Computed values

rock-salt magnesium sulfide (Fm-3m) (uniaxially strained by -3% along [110]) was studied in DFT (PBE), where its E_strain equals 6.905 meV per atom and its stress along the uniaxial loading direction (positive for tension) equals -4.202 GPa. aluminum nitride (under uniaxial strain of -2.25% in the [11-20] direction, other dimensions fixed) was studied in DFT (PBEsol), where its E_strain equals 6.599 meV per atom and its stress along the uniaxial loading direction (positive for tension) equals -9.016 GPa. rhombohedral antimony (R-3m) (+2% biaxial strain parallel to (0001)) was studied in optB88-vdW, where its E_strain equals 6.985 meV per atom and its average in-plane stress (σ_xx + σ_yy)/2 (tensile > 0) equals 1.708 GPa. Within PET-MAD-S 1.6+D3(BJ) (machine-learned potential), 2H-tin disulfide (-0.5% biaxial strain parallel to (0001)) is found to have an E_strain of 0.599 meV per atom and an average in-plane stress (σ_xx + σ_yy)/2 (tensile > 0) of -0.849 GPa. fluorite-type titanium hydride (+2% equibiaxial strain in (001), other strain components zero) was studied in PET-MAD-S 1.6 (machine-learned potential), where its E_strain equals 4.426 meV per atom and its average in-plane stress (σ_xx + σ_yy)/2 (tensile > 0) equals 4.800 GPa. tetragonal silicon disulfide (I-42d) (-1.5% biaxial strain parallel to (001)) was studied in PET-OMat-S (machine-learned potential), where its E_strain equals 0.733 meV per atom and its average in-plane stress (σ_xx + σ_yy)/2 (tensile > 0) equals -0.325 GPa. Within DFT (LDA), TiSiC₂ (P-4m2) (-2.4% biaxial strain parallel to (110)) is found to have an E_strain of 8.524 meV per atom and an average in-plane stress (σ_xx + σ_yy)/2 (tensile > 0) of -5.215 GPa. Within DFT (PBE), ZnSiN2 (R3m) (+4.5% biaxial strain in the (11-20) plane) is found to have an E_strain of 42.23 meV per atom and an average in-plane stress (σ_xx + σ_yy)/2 (tensile > 0) of 12.31 GPa. gold(I) sulfide (Pn-3m) (+2% equibiaxial strain in (001), other strain components zero) was studied in PW91, where its E_strain equals 7.950 meV per atom and its average in-plane stress (σ_xx + σ_yy)/2 (tensile > 0) equals 2.490 GPa. Within PBE+rVV10L, gallium nitride (under uniaxial strain of -3% in the [0001] direction, other dimensions fixed) is found to have an E_strain of 12.35 meV per atom and a stress along the uniaxial loading direction (positive for tension) of -11.27 GPa. NaSbF6 (Fm-3m) (+3% uniaxial strain along [111]) was studied in TPSS, where its E_strain equals 0.317 meV per atom and its stress along the uniaxial loading direction (positive for tension) equals 0.394 GPa. Within PET-MAD-S 1.6 (machine-learned potential), D022 titanium trialuminide (I4/mmm) (uniaxially strained by -0.8% along [001]) is found to have an E_strain of 0.588 meV per atom and a stress along the uniaxial loading direction (positive for tension) of -1.499 GPa.